r2SCAN+U, scaled to measurement gives the lithium strontium aluminum fluoride LiSrAlF₆ in P-31c (ion: Mn2+, site: Sr) an energy of Mn²⁺'s emission from r2SCAN+U of 2.44 eV.

r2SCAN+U, scaled to measurement gives Ge2 N8 Si1 Ti1 Zn4 in P1 an energy of Mn²⁺'s emission from r2SCAN+U of 2.17 eV.

r2SCAN+U, scaled to measurement predicts that MgScO(BO3) in Pmc21 has an energy of Mn²⁺'s emission from r2SCAN+U of 1.72 eV.

r2SCAN+U, scaled to measurement gives Ca3Mg5F16 in P2/c an energy of Mn²⁺'s emission from r2SCAN+U of 2.24 eV.

r2SCAN+U, scaled to measurement gives the magnesium sulfide MgS in P6₃/mmc an energy of Mn²⁺'s emission from r2SCAN+U of 1.81 eV.

r2SCAN+U, scaled to measurement gives B2 O6 Sr3 in R-3c an energy of Mn²⁺'s emission from r2SCAN+U of 2.29 eV.

r2SCAN+U, scaled to measurement predicts that Ca3Zn3Te2O12 in Ia-3d has an energy of Mn²⁺'s emission from r2SCAN+U of 2.26 eV.

r2SCAN+U, scaled to measurement predicts that Ca1 O8 P2 Th1 in Pmmn has an energy of Mn²⁺'s emission from r2SCAN+U of 2.74 eV.

r2SCAN+U, scaled to measurement gives the magnesium zinc oxide Mg₃ZnO₄ in Pmn2₁ an energy of Mn²⁺'s emission from r2SCAN+U of 2.42 eV.

r2SCAN+U, scaled to measurement gives Ag1 Mg1 P1 S4 in Pna2₁ an energy of Mn²⁺'s emission from r2SCAN+U of 1.77 eV.

r2SCAN+U, scaled to measurement predicts that AgCdI3 in R-3 (ion: Mn2+) has an energy of Mn²⁺'s emission from r2SCAN+U of 1.83 eV.

r2SCAN+U, scaled to measurement predicts that CaSiF6 in Pn-3 has an energy of Mn²⁺'s emission from r2SCAN+U of 2.43 eV.

r2SCAN+U, scaled to measurement predicts that Mg3Al14O24 in P-3m1 has an energy of Mn²⁺'s emission from r2SCAN+U of 2.41 eV.

r2SCAN+U, scaled to measurement gives Ca1 Hf1 La1 Lu1 O6 in Pc an energy of Mn²⁺'s emission from r2SCAN+U of 2.10 eV.